Simulation summary

formula & symmetry & system & method & remark & result \\
\hline
monoclinic Sb2SSeTe & P21/m, no. 11 & - & evGW0@r²SCAN & - & theoretical band gap 0.4 eV \\
hexagonal AlB2 & P6/mmm, no. 191 & +1% [0001] uniaxial strain, lateral dimensions fixed & HISS & - & density of states within about 0.2 eV of the Fermi level 0.105 states/eV per atom; energy relative to the unstrained cell 1.198 meV/atom; uniaxial stress, positive in tension 4.003 GPa \\
trigonal CV2 & P-3m1, no. 164 & under uniaxial strain of +2.4% in the [11-20] direction & MS-B86bl & - & density of states within about 0.2 eV of the Fermi level 0.492 states/eV per atom; mean Fermi velocity 3.057 10⁵ m/s; energy relative to the unstrained cell 3.607 meV/atom; uniaxial stress, positive in tension 3.073 GPa \\
MgAl2Se4 & Cccm & - & r2SCAN & - & energy of formation -1.0 eV/atom \\
tetragonal Sn4PbSe5 & I4/m, no. 87 & under 2 GPa pressure & PBEsol & - & lowest optical phonon at the zone centre (negative if imaginary) 43.23 cm⁻¹ \\
rhombohedral Sc2SrSnO6 & R3, no. 146 & - & PBEsol & - & mean electron mass 0.52 m_e \\
ZnAl2Se4 & P-42m & -0.75% uniaxial strain along [110] & PBEsol+U & - & static permittivity 9 \\
orthorhombic CsPSO2 & Immm, no. 71 & - & PBEsol & - & theoretical band gap 3.3 eV \\
GaAl5N6 & P31m & - & r²SCAN-L & - & mean electron mass 0.31 m_e \\
rhombohedral RbTlS & R3m, no. 160 & - & HSE12s+SOC & - & theoretical smallest direct gap 2.105 eV \\
rhombohedral KRb2TlCl6 & R-3, no. 148 & - & HSE06 & - & transverse speed of sound in a polycrystal 1.190 km/s; elastic Debye temperature 123.6 K \\
SrZrPd2 & P4/mmm & - & r2SCAN & doubtful & mean Fermi velocity 4.249 10⁵ m/s \\
trigonal Cd3Zn3S2Se4 & P3m1, no. 156 & - & PBEsol & - & mean electron mass 0.09 m_e \\
monoclinic Be2F3I & Cm, no. 8 & - & rVV10 & - & lowest optical phonon at the zone centre (negative if imaginary) 50.78 cm⁻¹ \\
orthorhombic TaMoGe2Si2 & Amm2, no. 38 & - & AM05 & - & volume 15 Å³/atom \\
tetragonal AgRu7 & P4/mmm, no. 123 & - & PBEsol & - & volume 14 Å³/atom \\